Within PET-OMat-S (machine-learned potential), tetragonal WCu$_2$Al in P4/mmm is found to have an enthalpy of formation of 0.05 eV atom⁻¹.